{"formula": "ZnGeN2 (zinc germanium nitride)", "sg": "P3m1, trigonal", "case": "uniaxial strain ∥ [11-20]: +2.4%, transverse dimensions constant", "xc": "PBE", "energy difference ΔE with respect to the unstrained lattice [meV atom⁻¹]": 4.344, "uniaxial stress (tension positive) [GPa]": 5.593}